{"formula": "GeSSe", "case": "sheet", "xc": "RPBE", "remark": "doubtful", "ionization potential (IP) [eV]": 5.9}
{"formula": "rhombohedral VCrF₆", "sg": "R3̄", "xc": "DFT-LDA", "B0 [GPa]": 66}
{"formula": "Sc2AlInN4", "sg": "Cm", "xc": "DFT (PBEsol)", "formation energy per atom [eV atom⁻¹]": -1.2}
{"formula": "BaAu2", "sg": "P6/mmm", "xc": "DFT-LDA", "electronic DOS in a window of about ±0.4 eV centered on the Fermi energy [states/eV per atom]": 0.335}
{"formula": "hexagonal AuZnGa", "sg": "P6̄2m", "case": "(101̄0) face, 6.3 Å film", "xc": "r2SCAN meta-GGA", "surface energy γ [J m-2]": 0.9}
{"formula": "W2Ga5", "case": "(100) film, about 14 Å thick", "xc": "DFT (PBEsol)", "calculated band-gap energy [eV]": 0.0}
{"formula": "θ-TaN", "xc": "PET-OMAD-S (machine-learned potential)", "formation energy per atom [eV atom⁻¹]": -1.4, "observed": "TaN (phase not stated): formation enthalpy = -252.3 kJ/mol, or -1.307 eV/atom (298 K)"}
{"formula": "cubic AlIn₃N₄", "sg": "P4̄3m", "xc": "revTPSS", "volume [Å3/atom]": 14}
{"formula": "orthorhombic MgSiO₃", "sg": "Imm2", "case": "Al at the Si position (site 1 of 2), 25% Al", "xc": "DFT (PBE)", "a [Å]": 2.852, "unit-cell parameter b [Å]": 10.83, "cell length c [Å]": 5.896, "mean dopant–neighbour distance over the 6 closest atoms [Å]": 1.901, "per-atom volume change ΔV/V0 [%]": 2.715}
{"formula": "SnCSi6", "sg": "R3m", "case": "(11-20) surface, 7.5 Å film", "xc": "r²SCAN+rVV10", "work function [eV]": 4.6}
{"formula": "cubic RbBr", "sg": "Pm3̄m", "case": "(110) face, 22.4 Å film", "xc": "PBE+D3(BJ)", "ionization potential (IP) [eV]": 5.2}
{"formula": "Mg2CdZnO4", "sg": "Pmm2", "case": "B substituting for Zn, 1 in 4", "xc": "r²SCANh", "remark": "doubtful: the moment doesn't fit the electron count, so bands are partly filled on this k-mesh", "calculated largest eigenvalue gap in the neighborhood of the Fermi level [eV]": 1.920, "calculated HOMO-LUMO gap [eV]": 0.000, "net spin magnetic moment per cell [μ_B]": 0.750, "largest on-site spin moment [μ_B]": 0.044}
{"formula": "beta-Si3N4", "sg": "P63/m", "case": "O substituting for N (site 1 of 2), 6.25% O", "xc": "DFT (PBE)", "calculated largest eigenvalue gap in the neighborhood of the Fermi level [eV]": 4.025, "calculated HOMO-LUMO gap [eV]": 0.000, "observed": "undoped Si3N4 (amorphous): band gap = 5.0 eV (stoichiometric)"}
{"formula": "orthorhombic K₂S₃", "sg": "Cmc2₁", "case": "(100) face, 7.3 Å film", "xc": "DFT (PBE)", "E_vac − E_CBM [eV]": 3.0}
{"formula": "rhombohedral InGaSe₂", "sg": "R3m", "case": "ultrathin sheet, 4 layers", "xc": "PBE+D3(BJ)", "calculated band-gap energy [eV]": 0.6}
{"formula": "MgZnO2", "sg": "P4/mmm", "case": "(110) surface, 4.2 Å film", "xc": "DFT (PBEsol)", "ionization potential (IP) [eV]": 4.6}